Calculated properties

1. Dy4GeTe3 (space group #65): r2SCAN+rVV10 formation energy from the elements -1.54 eV per atom
2. NaAg4F5 (space group #87): r2SCAN+rVV10 G-modulus 16 GPa, Young's modulus E 45 GPa